When AlBaF5 (P212121, no. 19) is calculated with DD-r2SCANH with spin-orbit coupling, the lowest direct band-to-band transition energy minus band gap in DD-r2SCANH is 0.00 eV. We ran r2SCAN on the AlFe3Zr2(10-10) surface (P63/mmc, no. 194) (slab: large) and found that its meta-GGA (r2SCAN) adsorption energy for *F is -2.591 eV. When SnCuLu (P63mc, no. 186) is calculated with r2SCAN, the magnetic moment is 0.0 μB per atom. We ran r2SCAN on the Hg2Pd3K(10-10) surface (P6/mmm, no. 191) and found that its surface formation energy is 0.8 J/m2. When the (11-20) surface of Ti3Tc2Pd (P-3m1) is calculated with r2SCAN, the electron work function is 4.5 eV. When MnCuCl3 (Pnma, no. 62) is calculated with r2SCAN+U+rVV10, the B0 is 31 GPa. When WO8P2 (C2/m, no. 12) is calculated with r2SCAN+rVV10, the heat of formation is -2.3 eV per atom. We ran the study of doping limits (r2SCAN, against HSE06's band edges) on Al2BaTe4 (P4/nbm, no. 125) and found that its n-type doping limit below the CBM is -0.07 eV, its p-type pinning energy relative to the VBM is 0.12 eV and its max(n-type doping limit below CBM, p-type doping limit above VBM) is 0.12 eV. When BeAg2SiTe4 (I-4, no. 82) is calculated with HSE06+D3, the magnetic moment is 0.0 μB per atom. When PdVTi2 (Fm-3m, no. 225) is calculated with r2SCAN, the largest atomic magnetic moment is 1.77 μB, the magnetisation μ0M is 0.23 T, the magnitude of the spin polarization at the Fermi level is 36 % and the energy change from FM to the most stable non-FM ordering is 95 meV per magnetic atom. We ran r2SCAN on the Cu2IrHf3(11-20) surface (P-3m1, no. 164) and found that its surface formation energy is 1.9 J/m2. When Ni8Co3 (C2/m, no. 12) is calculated with r2SCAN, the shear elastic modulus is 102 GPa and the elastic modulus is 266 GPa.